DFT results

[DFT-r2SCAN] AgCu6In (P-6m2), neutral Cu vacancy (site 2 of 2), 24-atom cell, from the pure elements: defect formation energy = 0.67 eV
[DFT-PBEsol] ZrTi₂PdO (I4/mcm), Zr_{Pd}×, 30-atom supercell, referenced to the pure elements: defect formation energy = 2.25 eV
[PET-MAD-S 1.6 (machine-learned potential)] MgHf2C (P63/mmc), neutral Hf vacancy, 32-atom cell, from the pure elements: defect formation energy = 3.80 eV
[DFT-HSE06] CaLa₃Te₄ (Cmmm), V_{Te}× (next to 2 Ca and 4 La), 32-atom supercell, referenced to the pure elements (remark: doubtful: it includes the strain energy of another functional's geometry): defect formation energy = 4.29 eV
[SevenNet-0 (machine-learned potential)] KLi₆BiO₆ (R3̄m), V_{Li}×, 28-atom supercell, referenced to the pure elements: defect formation energy = 3.37 eV
[PET-OMat-S (machine-learned potential)] Ta₂Nb₄C₃ (Cm), V_{Nb}× (site 3 of 4), 27-atom supercell, referenced to the pure elements: defect formation energy = 4.28 eV
[DFT-r2SCAN] GdFe₂ (Fd3̄m), Fe_{Gd}×, 24-atom supercell, Fe-rich conditions (remark: doubtful: it includes the strain energy of another functional's geometry): defect formation energy = 0.16 eV
[rev-vdW-DF2] Hf₃Se₂Te₄ (P3m1), V_{Hf}× (site 2 of 3), 36-atom supercell, referenced to the pure elements: defect formation energy = 4.28 eV
[SevenNet-0 (machine-learned potential)] Ti₆FeIn₂ (P6̄2m), Fe_{In}×, 27-atom supercell, referenced to the pure elements: defect formation energy = 0.01 eV
[PET-OMAD-S (machine-learned potential)] Zr6RhSb2 (P31m), neutral H interstitial, 27-atom cell, from the pure elements: defect formation energy = -0.67 eV
[r2SCAN+rVV10] RaFeTeO₆ (P312), Fᵢ×, 27-atom supercell, referenced to the pure elements (remark: doubtful: the reference from which the result counts may be unsound): defect formation energy = -2.08 eV
[DFT-HSE06] In8P5As2Sb (Amm2), neutral H interstitial, 32-atom cell, from the pure elements (remark: doubtful: it includes the strain energy of another functional's geometry): defect formation energy = 1.68 eV